Formula; Theory; Remark; Result
isolated N adatom on the clean, Ti-terminated TiN(111) surface; rev-vdW-DF2; the program warned about an electronic state; "distance to the nearest Ti atom (at the easiest hop's saddle) 1.86 Å; height above the clean surface's outermost atom (at the easiest hop's saddle) 1.25 Å; Bader charge (at the easiest hop's saddle) -1.38 e; magnitude of its Hirshfeld spin moment (at the easiest hop's saddle) 0.00 μB"
a single Co adatom on Ti(0001); PBEsol; "the program warned about an electronic state; functionals disagree on its spin"; "distance to the nearest Ti atom (at the easiest hop's saddle) 2.17 Å; height above the clean surface's outermost atom (at the easiest hop's saddle) 1.53 Å; magnitude of its Hirshfeld spin moment (at the easiest hop's saddle) 0.04 μB"